r²SCAN run on alpha-quartz SiO2 [P3221], Zr on Si's site next to interstitial Cu, in its lowest form at each charge (remark: not checked against measurements) finished: trace of the relaxation volume tensor for q = +1, E_F at the VBM = 27.1 Å³, Ω_rel for q = +1 with E_F at the conduction-band minimum = 42.1 Å³, slope of defect formation energy vs. (001) biaxial tensile strain, charge state +1, Fermi level at VBM = -122 meV/%, strain derivative of the defect formation energy for uniaxial stress along [100] (tensile strain positive), charge state +1, E_F at the VBM, minimum over defect orientations = -83 meV/%, formation energy change per unit tensile strain under [100] uniaxial stress, highest value over orientations, q = +1, E_F at the valence band maximum = 14 meV/%